First-principles data

Crystal & Symmetry & Case & Functional & Result \\
\hline
CaPd2P2 & Fmmm & - & PET-OMAD-S (machine-learned potential) & bulk modulus 120 GPa \\
sphalerite zinc selenide & - & +2% uniaxial strain parallel to [001] & Stillinger-Weber (force field) & energy relative to the unstrained cell 1.710 meV/atom; uniaxial stress, positive in tension 1.219 GPa \\
CN$_{2}$Ti$_{2}$V & No. 107 & - & DFT (LDA) & density of states within about 0.2 eV of the Fermi level 0.433 states/eV per atom \\
RuWMo2 & Fm-3m & - & DFT-r2SCAN & elastic Debye temperature 373.0 K \\